Calculated properties

formula	symmetry	method	result	experiment
Sn2OF2	C2/m	hybrid DFT (HSE06)	magnetization M 0.00 μB/atom	-
KCuS	Pnma	DFT (r2SCAN)	clamped-ion permittivity ε∞ computed with the r2SCAN functional 3.76	-
cubic ruthenium ditelluride	-	DFT (r2SCAN)	theoretical density 8.85 g/cm^3; ΔE vs. competing phases 11 meV/atom; energy of cohesion 4.00 eV/atom	density 9.066 g/cm³ (pyrite)
CuGaGeSiAsP3	P1	hybrid DFT (HSE06)	volume per atom 19.6 Å³/atom	-
Ta5Fe6GeSb4	P1	DFT (r2SCAN)	formation enthalpy -0.09 eV/atom	-
Ra2Pt2Cu	Immm	DFT-PBEsol	formation enthalpy -0.42 eV/atom	-
DyAuAl	Pnma	DFT (r2SCAN)	r2SCAN square-wire resistivity ρ (w = 8 nm, T = 300 K) 38.2 μΩ-cm	-
Pt2AlO6	P42/mnm	DFT (r2SCAN)	B0 253 GPa	-
chalcopyrite zinc germanium dinitride(110) surface	-	DFT (r2SCAN)	ionisation energy 6.02 eV	-
magnesium hydroxide bromide	P6_3mc	r2SCAN+rVV10	formation enthalpy -1.81 eV/atom	-
Hf4V3C3Cl7F	P3m1	r2SCAN, from the optical spectrum	Drude plasma frequency 2.03 eV	-
rubidium bismuth double molybdate	P-3m1	DFT (r2SCAN)	theoretical density 4.14 g/cm^3; ΔE vs. competing phases 38 meV/atom; energy of cohesion 5.10 eV/atom	-